Simulation summary

Task: estimate the rev-vdW-DF2 result for the reaction H2* → 2 H* on Rh(211) precovered with 2.2 hfac per nm² (1.78 nm² cell, hfac: hexafluoroacetylacetonate) (remark: this method missed its lab check on clean surfaces' barriers; it may split as it lands; the search may have missed a lower arrangement of the layer).
Answer: activation barrier from the adsorbed reactant 0.02 eV

Task: estimate the optB88-vdW//rev-vdW-DF2 result for the reaction CH3C(O)CHC(CH2)O* → CH2C(O)CHC(CH2)O* + H* on Ir(100) (remark: the same calculation in rev-vdW-DF2 missed its lab check).
Answer: activation barrier from the adsorbed reactant 0.65 eV

Task: estimate the rev-vdW-DF2 result for the reaction Ru(CH2CHCHCH2)(PhEt)* → Ru(CH2CHCCH2)(PhEt)* + H* on Ru(10-15) precovered with 5.9 O per nm² (1.69 nm² cell, PhEt: ethylbenzene) (remark: this method missed its lab check on clean surfaces' barriers; the layer rearranges into a higher form than its reference, and a lower one may exist; the search may have missed a lower arrangement of the layer).
Answer: activation barrier from the adsorbed reactant 0.79 eV and energy of the transition state relative to the gas-phase reactant -2.16 eV